compound & symmetry & system & method & remark & result \\
\hline
hydrogen-free a-SiOC containing 9 at.% carbon (Si$_{42}$C$_{10}$O$_{64}$ cell) & - & one H2O molecule, TS geometry at one supercell's bottleneck, centred 2.4 Å from the nearest atom of the empty host, with a closest H–O contact of 1.98 Å & r2SCAN+rVV10 & the glass is a bond-switching model; for the intact gas, which may also react with the glass; the gas only turns or shifts at the saddle; the top is approximate, as no saddle converged & harmonic vibrational frequency of the guest's highest mode with the glass atoms frozen 3890 cm⁻¹; 2nd largest harmonic wavenumber of the guest species with the host immobilized 3790 cm⁻¹; harmonic vibrational frequency of the guest's 3rd highest mode with the glass atoms frozen 1590 cm⁻¹; 4th highest guest harmonic frequency in the frozen-host approximation 450 cm⁻¹; 5th highest guest harmonic frequency in the frozen-host approximation 360 cm⁻¹; 6th highest guest harmonic frequency in the frozen-host approximation 230 cm⁻¹ \\
HfZrO4 & Pc & interstitial H, an ordered alloy, in its lowest form at each charge & HSE & not checked against measurements & (+1/-1) CTL above the VBM 4.02 eV; shift per unit pressure of the (+1/-1) defect level measured from the valence band edge, E$_T$ − E$_V$ 3 meV/GPa; pressure derivative of the (+1/-1) level depth below the conduction-band minimum 8 meV/GPa \\
Pt (platinum) & Fm$\bar{3}$m & Ag_Pt at the (111) intrinsic stacking fault & r²SCAN & this method missed its lab check & Δγ per 1% of sites (dilute random solution estimate) -5.0 mJ/m² \\
Ru(0001) (clean surface) & - & intact adsorbed NMe3, surface concentration Γ = 0.99 nm⁻² & r2SCAN on r2SCAN+rVV10 geometries & - & post-adsorption work function φ 3.86 eV \\
beta-trisilicon tetranitride & P6$_3$/m & $\mathrm{Ta_{i}}$ defect, charge +2, spin 3/2, about S6 symmetry, nucleus: Si with 4 N at 1.70 to 1.78 Å, 2.85 Å from the atom with the most spin, mean of 6 alike & DD-PBE0 on HSE06 geometries & - & Voronoi spin population of the atom 0.028 electrons \\
F⁻ + TiF(NH$_2$)⁺ ion-pair channel of gas-phase TiF$_2$(NH$_2$) under electron impact & - & - & CCSD(T)//ωB97X-D3(BJ) & not checked against measurements & thermochemical onset at 0 K 10.33 eV \\
bare Mo(110) slab & - & inhibitor layer of hexanethiol (bound by HexSH → C6H13* + S* + ½ H2), cell footprint 1.54 nm² & optB88-vdW//r2SCAN+rVV10 & r2SCAN+rVV10 missed its lab check on layers' densities and losses; the first product reacted further; this form may be reached only by further steps & saturation coverage θ$_{sat}$ (filled until no sites remain or further molecules gain over 1.6 eV less than the first) 3.3 molecules per nm² \\
MeSH adsorbed on bare C54-TiSi2(001) & - & adsorbed as the whole molecule, 0.64 per square nanometre & r2SCAN+rVV10 & not checked against measurements; the thin slab distorts; the surface is metastable, as it has a lower form & adsorption energy, negative when adsorption is favourable -1.17 eV \\
reaction of NH$_3$ with Si(OH)$_2$F–OSiH$_3$ (model compound for SiO$_2$) that cleaves the Si–O linkage in aqueous solution & - & 1 M etchant, 3 more waters treated explicitly, associative channel & LC-ωPBE-D3(BJ)/SMD//B3LYP-D4 & this method missed its lab check & ΔG of the reactant complex vs. separated reactants (25 °C) 12.8 kJ mol⁻¹; ΔG of TS1 for Si-N bond formation at 25 °C with respect to the separate reactants 43.5 kJ mol⁻¹; free energy of intermediate 1 (adduct) at 25 °C with respect to the separated reactants 15.4 kJ mol⁻¹; Gibbs free energy of TS2 (Si–O bond formation) relative to the separated reactants at 25 °C 60.7 kJ mol⁻¹; ΔG(IM2) relative to isolated reactants (adduct, T = 25 °C) 57.9 kJ mol⁻¹; ΔG‡ of TS3 (step with 3 H transfers) with respect to the separated reactants at 25 °C 88.5 kJ mol⁻¹ \\
second intermediate in the aqueous cleavage of the Si-Si bond of SiH(NH2)2-SiH3 (a cluster model of silicon-rich nitride) by HF2⁻ & - & 3 further explicit waters, etchant at 1 mol/L, associative path; at this point: adduct & B3LYP-D4/C-PCM & - & distance between the central Si and the leaving Si 2.443 Å \\
acac adsorbed on Al-terminated θ-CuAl2(001) & - & acac: acetylacetonate & optB88-vdW//rev-vdW-DF2 & the same calculation in rev-vdW-DF2 missed its lab check; the surface itself rearranges & formation energy referenced to gas-phase CH$_4$, H$_2$O and H$_2$ 2.19 eV \\
a-InGaZnO$_4$ obtained at a quenching rate of 3 K ps⁻¹ & - & O atom (bonded to 1 In, 1 Ga and 2 Zn; 3.51 Å from the defect) at an O vacancy (charge 0; the missing O was bonded to 2 Ga and 2 Zn; nearest metals Ga at 1.5 Å, Zn at 1.8 Å, Zn at 1.9 Å, Ga at 2.4 Å and Zn at 3.5 Å) & HSE06 on r2SCAN geometries & such values missed their lab check; a learned potential made the glass & ¹⁷O quadrupole coupling constant (C_Q) 2.79 MHz \\
gaseous SnMe(OH) & - & name: hydroxo(methyl)tin & ωB97M-V//ωB97X-D3(BJ) & not checked against measurements & VIE 8.49 eV; IP_ad 8.23 eV; vertical electron affinity (VEA) 0.44 eV; adiabatic EA 0.59 eV; vertical detachment energy of the anion 0.67 eV \\
amorphous In-Ga-O with In:Ga = 1:1 & - & Ga atom (bonded to 5 O; 2.72 Å from the defect) at an O vacancy holding two H (charge +2; as one H on metal and a hydroxyl; the missing O was bonded to 1 In and 2 Ga; nearest metals Ga at 1.6 Å, In at 2.1 Å, Ga at 2.7 Å, Ga at 3.0 Å and In at 3.2 Å) & HSE06 on r2SCAN geometries & such values missed their lab check; a learned potential made the glass & NQCC C_Q for Ga-71 -7.9 MHz \\
PtCu$_3$ & Pm$\bar{3}$m & single-crystalline, (110) top surface, in-plane current with I ⟂ [001], specularity parameter p = 0 at all surfaces & r2SCAN + a Boltzmann size-effect model & not checked against measurements; its bulk resistivity comes from a calculation that missed its lab check & electrical resistivity as a 5 nm thin film at 295 K 15.5 μΩ-cm; electrical resistivity as a 10 nm thin film at 295 K 9.37 μΩ-cm; electrical resistivity as a 20 nm thin film at 295 K 6.19 μΩ-cm \\
aqueous cleavage of the Si-As bond of Si(OH)3-AsH2 (a cluster model of arsenic-doped silicon) by water & - & associative reaction in pure water with 3 more waters included explicitly & ωB97M-V/C-PCM//B3LYP-D4 & this method missed its lab check & free energy of activation ΔG$_{act}$ (25 °C, max. rise from reactants or any prior minimum) 72.8 kJ mol⁻¹; per-bond log10 TST rate (rate in s⁻¹) in water alone at T = 25 °C 0.0 \\